Computed values

According to r²SCAN, a substitutional P impurity at the C site complexed with a substitutional Ti impurity at the Si site in 4H-silicon carbide [P6_3mc] (4H phase, charge state +1, on the C site coordinated by 4 Si at 1.89 Å and the Si site coordinated by 4 C at 1.88 to 1.89 Å) (remark: such values missed their lab check) has an initial-state Si 2p core-level binding energy shift relative to the pristine crystal for an atom 4.5 Å from the defect center of 0.46 eV and an initial-state Si 2p core-level binding energy shift relative to the pristine crystal for an atom 5.5 Å from the defect center of 0.68 eV.
According to r²SCAN, substitutional Pt complexed with substitutional Zn in diamond cubic silicon [Fd-3m] (in the q = 0 charge state) (remark: such values missed their lab check; one k-point can split like atoms by about 0.3 eV; the frozen core may make Si's shifts 10 to 20% too large) has an initial-state Si 2p core-level binding energy shift relative to the pristine crystal for an atom 2.8 Å from the defect center of -0.30 eV, a Si 2p core-electron binding energy shift ΔCEBE referenced to defect-free bulk (initial-state model, mean of 2 atoms at a distance of 2.9 Å from the defect centre) of -0.30 eV, a Si 2p core-electron binding energy shift ΔCEBE referenced to defect-free bulk (initial-state model, mean of 3 atoms at a distance of 3.1 Å from the defect centre) of 0.33 eV, a Si 2p core-electron binding energy shift ΔCEBE referenced to defect-free bulk (initial-state model, mean of 2 atoms at a distance of 4.0 Å from the defect centre) of -0.12 eV, a Si 2p core-electron binding energy shift ΔCEBE referenced to defect-free bulk (initial-state model, mean of 5 atoms at a distance of 4.1 Å from the defect centre) of 0.00 eV and a Si 2p core-electron binding energy shift ΔCEBE referenced to defect-free bulk (initial-state model, mean of 3 atoms at a distance of 4.6 Å from the defect centre) of -0.01 eV.